Calculated properties

According to r2SCAN, tetragonal LiAg$_{4}$F$_{5}$ (I4) has a mean Li Bader volume of 3.0 Å³, a mean Ag Bader volume of 16.0 Å³ and a mean F Bader volume of 12.1 Å³.

At the r2SCAN level, hexagonal Ce$_{7}$Ni$_{3}$ (P6$_{3}$mc) shows a mean Ce Bader volume of 25.9 Å³ and a mean Ni Bader volume of 21.8 Å³.